{"compound": "RbBr", "system": "(001) film, about 10 Å thick, with Cs for the outermost Rb", "method": "HSE", "calculated direct band gap [eV]": 5.287}
{"compound": "zinc blende GaSb", "system": "(110) surface plane, t_film = 13.0 Å", "method": "DFT-LDA", "calculated direct band gap [eV]": 0.672, "observed": "bulk GaSb (sphalerite, F-43m): band gap 0.72 eV"}
{"compound": "trigonal CaFCl", "space_group": "P3m1, no. 156", "system": "isolated sheet, 1L", "method": "rVV10", "calculated direct band gap [eV]": 3.630}
{"compound": "BN", "system": "film with its surfaces parallel to the (110) planes, thickness ~8 Å, Al replacing the outermost B atoms", "method": "GGA-PBEsol", "remark": "doubtful: the gap is so narrow that the bands may be crossed or inverted", "calculated direct band gap [eV]": 0.039}